Simulation summary

Within HSE, a neutral native Te interstitial (Te_{i}) in ordered CdSe0.8Te0.2 (I-4) (vs. pure elements, 30 atoms/cell) (remark: doubtful: it includes the strain energy of another functional's geometry) is found to have a defect formation enthalpy ΔH_f of 2.03 eV.